Calculated properties

Task: estimate the PBEsol result for half-Heusler TiNiGe.
Answer: C$_{44}$ 99.96 GPa